{"compound": "BH2I adsorbed on the Mo(111) surface", "method": "optB88-vdW//rev-vdW-DF2", "remark": "the same calculation in rev-vdW-DF2 missed its lab check; some starts fell apart, so it may be short-lived", "adsorption energy E_ads (negative = bound) [eV]": -0.67, "formation energy taking BH3(g), HI(g) and H2(g) as reference states [eV]": -1.37}